Simulation summary

With HSE06, we obtain for the (001) surface of HfB (Cmcm) (9.6 Å film) a computed band gap of 0.00 eV. In the lab, bulk HfB (phase not stated) shows a band gap of 0 eV (a metal, no gap). Calculations on the (110) YScAgCu surface (P4mm, tetragonal) (4.8-Å-thick slab) with HSEsol yield a computed band gap of 0.00 eV. Calculations on PtAg₂Cu₃ (Pmmm, orthorhombic) with HSE06 yield a computed band gap of 0.00 eV. Calculations on the (101) surface of V5S4 (I4/m) (8.8 Å film) with HSE06 yield a computed band gap of 0.00 eV. With DD-PBE0, we obtain for Li₄BaSrO₄ (C2/m, monoclinic) a computed band gap of 5.85 eV. Calculations on the (112̄0) HgGaSbTe surface (R3m, rhombohedral) (8.9-Å-thick slab) with MS0 yield a computed band gap of 0.81 eV. Calculations on a (001) slab of RhAsTe (~12 Å thick, outermost As replaced by P) with r2SCAN yield a computed band gap of 0.19 eV. With HLE16, we obtain for the (112̄0) Pb₄GeTe₅ surface (R3̄m, rhombohedral) (4.5-Å-thick slab) a computed band gap of 1.74 eV. With HISS, we obtain for a sheet of TiSn4Se10 (C2/m) (2 layers) a computed band gap of 1.04 eV. With HSE06, we obtain for Cs₂BaCdAs₂ (P4̄m2, tetragonal) a computed band gap of 0.76 eV. With r²SCAN+D3(BJ), we obtain for CdZn₂S₂Te (P3m1, trigonal) a computed band gap of 0.73 eV. With r²SCAN+SOC, we obtain for the (0001) surface of ScPt2Zn2Ga2 (R-3m) (13.8 Å film) a computed band gap of 0.00 eV. With r²SCAN+SOC, we obtain for Sr₂Ag (Pnma, orthorhombic) a computed band gap of 0.00 eV. Calculations on the (100) RhPd₄Ni₄ surface (I4/mmm, tetragonal) (7.9-Å-thick slab) with HSE06 yield a computed band gap of 0.00 eV. With PBEsol, we obtain for a (110) film of SrSc4Zn5 (about 7 Å thick (on the ordered crystal's own axes), with Ca for the outermost Sr) a computed band gap of 0.00 eV. With HSE06, we obtain for the (110) surface of Pt3Ni (Pmmm) (6.6 Å film) a computed band gap of 0.00 eV. With HISS+SOC, we obtain for the (010) SrPt₂InSb surface (P2₁/m, monoclinic) (4.5-Å-thick slab) a computed band gap of 0.00 eV. With HSE06, we obtain for a (112̄0) slab of Y₂PtTe (film thickness ~10 Å, plane indexed on the ordered lattice, Ir replacing the outermost Pt atoms) a computed band gap of 0.00 eV. With HSE12s, we obtain for Rh₂CoNi₅Ag₄ (P1, triclinic) a computed band gap of 0.00 eV. With HSE06, we obtain for the (100) Ti₄NO surface (I4₁md, tetragonal) (10.4-Å-thick slab) a computed band gap of 0.00 eV. Calculations on the (100) PdNi₄ surface (C2/m, monoclinic) (7.2-Å-thick slab) with PBEsol+DMFT yield a computed band gap of 0.00 eV. Calculations on SiS (Cmc2₁, orthorhombic) with HISS yield a computed band gap of 1.08 eV. With LDA, we obtain for Hf₂SeTe₃ (P3̄m1, trigonal) a computed band gap of 0.00 eV. Calculations on an isolated sheet of Sn₂Te₂Se (R3̄m, rhombohedral) (1-layer-thick film) with HSE06 yield a computed band gap of 0.00 eV.